Computed values

crystal	space group	method	result
RhPdAs	P4/nmm	r2SCAN	nearest neighbours (Pd–As) 2.39 Å; nearest neighbours (Rh–As) 2.44 Å
KDyS₂	R-3m	r²SCAN+rVV10	nearest neighbours (Dy–S) 2.75 Å; nearest neighbours (K–S) 3.16 Å
KAs₂Se₄	P-1	r²SCAN+rVV10	nearest neighbours (As–Se) 2.38 Å; nearest neighbours (Se–Se) 2.42 Å; nearest neighbours (K–Se) 3.28 Å
CaAgTaS4	Cmcm	r²SCAN+rVV10	nearest neighbours (Ta–S) 2.25 Å; nearest neighbours (Ag–S) 2.54 Å; nearest neighbours (Ca–S) 2.80 Å
Sb₂Br₉	P-3m1	r²SCAN+rVV10	nearest neighbours (Sb–Br) 2.50 Å
Ca3LuSb3	Cc	r²SCAN+rVV10	nearest neighbours (Lu–Sb) 3.04 Å; nearest neighbours (Ca–Sb) 3.09 Å
MgPd₃B	Cm	r2SCAN	nearest neighbours (Pd–B) 2.05 Å; nearest neighbours (Mg–Pd) 2.61 Å
La4SnSbS2	P2/m	r²SCAN+rVV10	nearest neighbours (La–S) 3.04 Å; nearest neighbours (La–Sn) 3.17 Å; nearest neighbours (La–Sb) 3.19 Å